Within r2SCAN meta-GGA, Ba2 Mg3 Si4 (P1̄) is found to have an electronic DOS in a window of about ±0.4 eV centered on the Fermi energy of 0.252 states/eV per atom.
Within AM05, a chlorine-on-carbon substitution in C1 In2 La6 O1 (Fm3̄m) (1 in 4) is found to have an electronic DOS in a window of about ±0.4 eV centered on the Fermi energy of 0.627 states/eV per atom.
A neutral gold vacancy in Au1 Ba1 Ge2 In1 (I4mm) (25-atom cell) was studied in HSEsol, where its electronic DOS in a window of about ±0.4 eV centered on the Fermi energy equals 0.339 states/eV per atom.
Within HSE06 hybrid DFT, a neutral zinc vacancy (site 2 of 3) in Hf2 La1 Zn9 (R3̄m) (36-atom cell) is found to have an electronic DOS in a window of about ±0.4 eV centered on the Fermi energy of 0.569 states/eV per atom.
Ga1 Mg1 Y3 Zn1 (Cm) was studied in OFR2, where its electronic DOS in a window of about ±0.4 eV centered on the Fermi energy equals 0.718 states/eV per atom.
Within HSE06 hybrid DFT, a hafnium-on-vanadium substitution (8-fold site) in Ru5 V3 (Pbam) (1 in 12) is found to have an electronic DOS in a window of about ±0.4 eV centered on the Fermi energy of 0.342 states/eV per atom.
Within HISS, a lanthanum-on-uranium substitution in UB₂ (uranium diboride) (P6/mmm) (1 in 12) is found to have an electronic DOS in a window of about ±0.4 eV centered on the Fermi energy of 0.393 states/eV per atom.
A manganese-on-indium substitution in Cu3Au-type Ni₃In (1 in 8) was studied in HSE06 hybrid DFT, where its electronic DOS in a window of about ±0.4 eV centered on the Fermi energy equals 0.326 states/eV per atom, its net spin magnetisation per cell equals 16.16 μB and its maximum local spin moment equals 3.946 μB.